DFT results

## KTaF₆ in P4₂/mcm
DD-r2SCANH results
calculated smallest direct gap: 12.70 eV

## TiNb₅NiPt in Pmm2, biaxially strained by +0.75% in the (100) plane
HSE06 hybrid DFT results
density of states within about 0.2 eV of the Fermi level: 0.493 states/eV per atom
energy relative to the unstrained cell: 2.332 meV/atom
mean in-plane stress, positive in tension: 2.993 GPa